First-principles data

Q: What does LDA on r2SCAN+rVV10 geometries give for a free-standing (100) film of 2 cation layers cut from cubic (Fm-3m) ZrO2 (bare, held to its symmetry) (remark: not checked against measurements)?
A: The energy of the crystal that it was cut from relative to the bulk monoclinic (P21/c) phase is 94.9 meV per cation.

Task: estimate the DD-RSH-CAM + a hydrogenic model with r2SCAN's band mass result for F on O's site in bixbyite In2O3 (Ia-3) (remark: the host's gap may be too wide; this method missed its lab check).
Answer: transition level above valence band (+1/0) 3.65 eV and transition level below conduction band (+1/0) 0.03 eV

Task: estimate the r2SCAN+rVV10//rev-vdW-DF2 result for the reaction cyclo[C(CH2CH3)CH2CH2CHCH]* → EtCpH* + H* on Ni(111) (EtCpH: 1-ethylcyclopentadiene) (remark: the same calculation in rev-vdW-DF2 missed its lab check).
Answer: activation barrier from the adsorbed reactant 0.40 eV

Q: What does a collision-limit estimate on CCSD(T)//PBE0-D3(BJ) give for the gas-phase reaction [Ca(OH)2]2 → 2 Ca(OH)2 (remark: not checked against measurements)?
A: The log10 of an upper bound on the high-pressure rate constant in s⁻¹ (200 °C) is -11.8, the log10 of an upper bound on the high-pressure rate constant in s⁻¹ (300 °C) is -6.8 and the log10 of an upper bound on the high-pressure rate constant in s⁻¹ (400 °C) is -3.3.

Q: What does HSE06 give for orthorhombic Zr2Al3 (Fdd2) (r²SCAN geometry, c < a < b setting)?
A: The mean Fermi velocity is 4.92 ×10⁵ m/s.

Task: estimate the transition-state theory on optB88-vdW//r2SCAN+rVV10 result for the reaction O-[C5H13O2Si]* + MoO2Cl2 → O-MoOCl2(O[C5H13O2Si])* at a full inhibitor layer of trimethoxy(propyl)silane (bound by Si(nPr)(OMe)3 + H* → SiC5H13O2* + CH4O; 2.0 per nm²), less one molecule per cell, on amorphous TiO2 with 4.1×10¹⁴ OH/cm² (A = 1.46 nm², P = 10 Pa) (remark: not checked against measurements; from a constrained structure, not a true saddle; one patch of a glass that a learned potential made; with estimated vibrations).
Answer: log10 of the rate constant of the reaction from the adsorbed state in s⁻¹ (400 °C) 5.0

Q: What does rev-vdW-DF2 give for solid Mo(C5H15N2Si)(NtBu)2Br (C5H15N2Si has SMILES CN(C)[N-][Si](C)(C)C) (hypothetical molecular crystal isostructural with the W analogue, space group P21/c, 4 f.u. per primitive cell, ordered approximation to a disordered crystal) (remark: this method missed its lab check on differences between like compounds; this functional's sublimation energies depend on the pseudopotentials)?
A: The static sublimation energy (no vibrations) is 116.3 kJ/mol, the sublimation enthalpy at 298 K (estimated as the static energy minus 2RT) is 111.4 kJ/mol, the energy to separate the crystal into unrelaxed molecules is 122.6 kJ/mol and the energy change of a free molecule on relaxing from its shape in the crystal is -6.3 kJ/mol.

Task: estimate the ωB97M-V//ωB97X-D3(BJ) result for the gas-phase dissociative electron attachment e⁻ + RhF2(OH) → RhF(OH)⁻ + F (remark: not checked against measurements).
Answer: thermochemical threshold energy at 0 K 0.64 eV

Task: estimate the LC-ωPBE-D3(BJ)/SMD//B3LYP-D4 result for Si(CH3)(OSiH3)3 + NH3 → Si(CH3)(NH2)(OSiH3)2 + SiH3(OH) (in water) (solutes in molecular (undissociated) form, 1 M in pure water, implicit solvation only) (remark: checked against only a few measurements).
Answer: Gibbs energy of reaction at 25 °C 55.3 kJ/mol

Task: estimate the r2SCAN+rVV10 result for one He atom in vitreous Al3O3N (bottleneck in one glass cell, saddle-point geometry, ring composition 5 Al + 1 N + 4 O, center-to-nearest-atom distance 1.67 Å in the unperturbed host, shortest contact r(He···O) = 2.00 Å) (remark: a learned potential made the glass).
Answer: harmonic wavenumber of the guest with the glass held still (highest mode) 810 cm-1 and harmonic wavenumber of the guest with the glass held still (2nd highest mode) 590 cm-1

Q: What does r2SCAN give for hexagonal Si3N4 (P63/m) (β-Si3N4-type phase, (01-10)[0001] slip system, shear with all other strains free to relax)?
A: The volume change (at 21% shear strain) is -1.5 %, the volume change (at 23.1% shear strain) is -1.8 %, the volume change (at 23.8% shear strain) is -1.9 %, the volume change (at 24.5% shear strain) is -2.1 % and the volume change (at 24.9% shear strain) is -2.2 %.

Task: estimate the r2SCAN+rVV10 result for the reaction Si-O + H2O → Si-OH + H-O of one molecule with one Si-O bond in amorphous silicon oxycarbide with 9% C and no H (modelled as Si42C10O64) (at the bond with the lowest transition state found) (remark: barely checked against measurements; the glass is a bond-switching model; probably about 0.2 eV too low, to judge by coupled cluster on molecules).
Answer: activation barrier (from the molecule's lowest state beside the bond) 0.34 eV

Q: What does r2SCAN+rVV10 give for an unsupported 5-cation-layer (111) slab cleaved from ferroelectric o-HfO2 (Pca21) (polar c axis, 1×2 supercell, 1 OH⁻ adsorbed on the positive surface and as many H⁺ on the negative surface per 90 Å² cell) (remark: not checked against measurements)?
A: The mean bond length of OH bound to 2 cations (at the polarization's positive face) is 2.26 Å and the mean Bader charge of OH bound to 2 cations (at the polarization's positive face) is -0.69 e.

Q: What does HSE06 give for a C vacancy near the interface of SiO2 on the polar faces of 4H-SiC (3.8 Å into the 4H-SiC from interface 1, the Si face, (0001), of 4H-SiC against SiO2, at a site bonded to 4 Si) (remark: one site in one model; this method missed its lab check)?
A: The vertical level above valence band of 4H-SiC (charge +1 to 0) is 2.32 eV, the relaxation energy after the vertical transition (charge +1 to 0) is 0.72 eV, the vertical level above valence band of 4H-SiC (charge 0 to +1) is 0.83 eV, the relaxation energy after the vertical transition (charge 0 to +1) is 0.76 eV and the mass-weighted displacement ΔQ between the charge states (+1/0) is 3.1 amu^½ Å.

Q: What does rev-vdW-DF2 give for an ordered monolayer of the alkene C10H20 (Si-H* + R-CH=CH2 → Si-CH2CH2R*, R = octyl) on H–Si(100)-2×1 (two H per dimer, one on each Si) (grafting density 3.38 molecules/nm², 2 per simulation cell)?
A: The number of gauche bonds in the tails is 0 per cell, the mean number of bonds to the surface is 1 per molecule and the mean bond length from the molecule's C to the surface's Si is 1.92 Å.

Q: What does r2SCAN give for the H-N interstitial pair in cubic Cu (Fm-3m) (108-atom host supercell)?
A: The H-N distance (in the most stable configuration found) is 4.38 Å.

Task: estimate the RPBE result for Pt on Si's site in RuSi (Pm-3m) (remark: not checked against measurements).
Answer: formation energy relative to that of Pt's most stable site (extreme Ru-rich limit, where a native defect costs no energy) 1.18 eV, formation energy relative to that of Pt's most stable site (extreme Si-rich limit, where a native defect costs no energy) 3.66 eV and formation energy relative to that of Pt's most stable site (chemical potentials midway between their two extremes) 2.42 eV

Task: estimate the PBEsol result for cubic Lu4NiGa12 (Im-3m) (DFT-r2SCAN optimised crystal structure).
Answer: product ρλ of resistivity and mean free path (constant mean free path) 33.1 ×10⁻¹⁶ Ω m²

Q: What does transition-state theory on HSE06-D3(BJ)//r2SCAN+rVV10 give for the reaction C2H5O* → C2H4 + OH* at a full inhibitor layer of ethanol (bound by EtOH + OH* → C2H5O* + H2O; 5.6 per nm²) on Cu2O(100) with 5.6 bridging OH per nm² (a model of copper's native oxide) (1.43 nm² cell) (remark: r2SCAN+rVV10 missed its lab check on layers' densities and losses)?
A: The log10 of the net rate per site in s⁻¹, ignoring competing reactions (150 °C) is -21.6, the log10 of the net rate per site in s⁻¹, ignoring competing reactions (250 °C) is -14.9, the log10 of the net rate per site in s⁻¹, ignoring competing reactions (350 °C) is -10.3 and the log10 of the net rate per site in s⁻¹, ignoring competing reactions (450 °C) is -7.0.

Q: What does ωB97M-V/SMD//B3LYP-D4 with 12 explicit outer waters plus a DLPNO-CCSD(T) correction found without them give for the conversion of aqueous [Pt(H2O)4]²⁺ to [Pt(C2H3O2)(H2O)3]⁺ by uptake of C2H3O2⁻ and loss of H2O (ligand, in any protonation state: acetate) (remark: the same calculation in ωB97M-V/SMD missed its lab check; the method's mean absolute error on like measurements is 2.3 log units)?
A: The log10 of the binding constant at 25 °C is 5.3.

Task: estimate the optB88-vdW//rev-vdW-DF2 result for CCHCHCHC(ads) → CCHCHCC(ads) + H(ads) on CoAl(110) with mixed Al/Co termination (remark: the same calculation in rev-vdW-DF2 missed its lab check).
Answer: activation barrier from the adsorbed reactant 1.93 eV

Task: estimate the LC-ωPBE-D3(BJ)/SMD//B3LYP-D4 result for the aqueous cleavage of the Si-N bond of Si(OH)3-NHBH2 (a cluster model of SiBN) by HF (3 further explicit waters, etchant at 1 mol/L, associative path) (remark: this method missed its lab check).
Answer: Gibbs energy of the reactant complex relative to the separated reactants (25 °C) 18.5 kJ/mol, Gibbs energy of the first transition state relative to the separated reactants (Si-F forms and H transfer, 25 °C) 62.1 kJ/mol, Gibbs energy of the intermediate relative to the separated reactants (adduct, 25 °C) 41.6 kJ/mol, Gibbs energy of the second transition state relative to the separated reactants (Si-N breaks and H transfer, 25 °C) 73.1 kJ/mol and Gibbs energy of the product complex relative to the separated reactants (25 °C) -38.9 kJ/mol

Task: estimate the scalar-relativistic CCSD(T) result for an isolated system of one neutral boron atom and one neutral krypton atom (lowest electronic state found, relative to the separated-atom limit) (remark: not checked against measurements).
Answer: interaction energy (2.6 Å apart) 0.216 eV, interaction energy (2.8 Å apart) 0.101 eV and interaction energy (3 Å apart) 0.038 eV

Task: estimate the r2SCAN result for regular Zn-O bonding site near the all-amorphous interface of HfO2 on InGaZn4O7 (1.9 Å into the amorphous InGaZn4O7 from interface 2, total charge 0, reaction: among the atoms of Zn-O + HF, a step that breaks Zn-O, Zn-F, O-Hf, Hf-O and O-H and forms Zn-F, O-Hf, O-H and Hf-O) (remark: one path at one site in one model; a more direct path may be much lower; may include a change elsewhere in the stack; an end point may not be fully relaxed; not checked against measurements).
Answer: forward barrier 1.25 eV and reverse barrier 0.85 eV

Q: What does dielectric-dependent r2SCAN hybrid on r2SCAN geometries give for B substituting for Ge at the Lomer dislocation in cubic Ge (Fd-3m) (Burgers vector 1/2⟨110⟩, line along ⟨110⟩, glide plane (001), core structure: 5/7 ring, one defect per 16.1 Å of line) (remark: the same calculation in r2SCAN missed its lab check in Si; an electronic state is unsure; the crystal between the cell's cores is strongly sheared)?
A: The binding energy to the dislocation (positive if they attract, charge -1) is 0.76 eV.

Task: estimate the LAK on r2SCAN geometries result for an O atom (bonded to 2 Ga and 1 Zn; 2.84 Å from the defect) at an O vacancy (charge +2; the missing O was bonded to 2 Ga and 1 Zn; nearest metals Zn at 2.7 Å, Ga at 2.7 Å, Ga at 3.1 Å, Zn at 3.7 Å and Ga at 3.8 Å) in amorphous gallium zinc oxide with an atomic Ga:Zn ratio of 1:1 (remark: such values missed their lab check; a learned potential made the glass).
Answer: quadrupole coupling C_Q of ¹⁷O 4.71 MHz

Task: estimate the RPBE result for the bcc Mo(110)/C/bcc Mo(110) junction with 12.5 C atoms per nm² (lower layer first, close-packed rows parallel) (remark: the same calculation in r2SCAN missed its lab check; an idealized interface; the parted faces rebuild; a lower structure may exist).
Answer: work of separation (at the weakest cut) 4.23 J/m²

Q: What does transition-state theory on PBE0-D3(BJ) give for the gas-phase reaction Si(NEtMe)(OMe)3 → SiH(OMe)3 + MeN=CHMe (remark: not checked against measurements)?
A: The log10 of the high-pressure rate constant in s⁻¹ (200 °C) is -20.2, the log10 of the high-pressure rate constant in s⁻¹ (300 °C) is -14.4 and the log10 of the high-pressure rate constant in s⁻¹ (400 °C) is -10.2.

Task: estimate the HSE06 result for the point defect N(O) in beta-Ga2O3 (C2/m) (ground-state configuration in each charge state) (remark: not checked against measurements).
Answer: relaxation volume (charge 0) 2.2 Å³

Q: What does HSE06 on r2SCAN geometries give for an O atom (bonded to 1 Ga and 2 Zn; 3.53 Å from the defect) at an O vacancy (charge 0; the missing O was bonded to 2 Ga and 2 Zn; nearest metals Ga at 1.6 Å, Ga at 1.7 Å, Zn at 2.6 Å, Zn at 2.8 Å and Zn at 3.3 Å) in amorphous Ga-Zn oxide (Ga:Zn = 1:2) (remark: such values missed their lab check; a learned potential made the glass; includes a lasting rearrangement of the glass)?
A: The quadrupole coupling C_Q of ¹⁷O is 4.10 MHz.

Q: What does ωB97X-D3(BJ) give for gaseous ZrBr2⁺ (doublet, cation of: zirconium dibromide)?
A: The zero-point energy is 0.047 eV.

Task: estimate the HSE06 result for hexagonal CaZnSn (P63mc) (DFT-r2SCAN optimised crystal structure).
Answer: mean Fermi velocity 6.11 ×10⁵ m/s